* a regular Al-O bond near the interface of amorphous Al2O3 on amorphous SiO2, 0.6 Å into the amorphous Al2O3 from interface 1, total charge 0, reaction: Al-O + H2 → Al-H + H-O: HISS (remark: one path at one site in one model; not checked against measurements) forward reaction barrier 1.99 eV, reverse activation energy 0.76 eV, energy difference between final and initial states, E_f − Ei 1.23 eV